Calculated properties

According to DFT (r2SCAN), Cu$_{2}$HgGeS$_{2}$Se$_{2}$ (P1, no. 1) has a length of lattice vector a of 5.643 angstrom, a b of 5.659 angstrom, a c of 6.680 angstrom, a mass density of 6.006 g/cm3, a mean nearest-neighbour distance of 2.342 angstrom and an avg. distance from Ge to its 4 NNs of 2.331 angstrom.